First-principles data

compound & space group & system & experimental value & theory & result \\
\hline
In5Ga2P4As3 & Cm & neutral P vacancy (site 4 of 4), 42-atom cell, from the pure elements & - & DFT (PBEsol) & formation energy 2.6 eV \\
monoclinic Ba$_{2}$MgO$_{3}$ (barium magnesium oxide) & C2/c & (001) slab, 6.2 Å film & - & MACE-MPA-0 (machine-learned potential) & surface energy 0.7 J/m² \\
Ge3As2P & C2/m & - & - & vdW-DF2 & mean electron effective mass 0.16 electron masses \\
RhCu3Al6 & P3m1 & (11-20) surface, 6.2 Å film & - & PET-MAD-S 1.6 (machine-learned potential) & surface energy 1.4 J/m² \\
rhombohedral calcium zirconium trioxide & R-3 & - & CaZrO3 (Pnma): Young's modulus = 180 GPa (ceramic) & SevenNet-0 (machine-learned potential) & shear modulus (Hill average) 51.85 GPa; Young's modulus (Hill average) 135.7 GPa; elastic constant C11 222.3 GPa; elastic constant C12 111.3 GPa; elastic constant C13 70.06 GPa; elastic constant C33 149.9 GPa \\
monoclinic ordered AlAs$_{0.5}$Sb$_{0.5}$ & Cm & V$_{Al}^{0}$ (next to 1 Al, 2 As and 4 Sb), 32-atom cell, from the pure elements & - & DFT (PBEsol) & formation energy 0.7 eV \\
monoclinic ordered Sc$_{0.5}$Ga$_{0.5}$N & Cm & (010) slab, 8.4 Å film & - & hybrid DFT (HSE06) & electron affinity 2.1 eV \\
hexagonal Sc$_{2}$GeN & P6$_{3}$/mmc & (11-20) slab, 8.0 Å film & - & DFT (r2SCAN) & mean distance to the nearest neighbour 2.266 Å; distance between the film's outermost nuclei 6.507 Å; shortest distance between two atoms 2.062 Å \\
monoclinic La$_{4}$GaSb (lanthanum gallium antimonide) & C2/c & - & - & HISS & density of states within about 0.4 eV of the Fermi level 0.782 states/eV per atom \\
AuCu5 & Cmmm & (100) surface, 11.0 Å film & - & DFT (r2SCAN) & density of states within about 0.2 eV of the Fermi level 0.290 states/eV per atom \\
CaZnSn intermetallic & - & thin film exposing the (001) face, about 8 Å thick (on the ordered crystal's own axes), with Cd for the outermost Ca & - & DFT (r2SCAN) & calculated band gap 0.0 eV \\
tetragonal Y$_{2}$PtIn intermetallic & P4/mmm & (110) slab, 5.0 Å film & - & rMS-RPBEl & calculated band gap 0.0 eV \\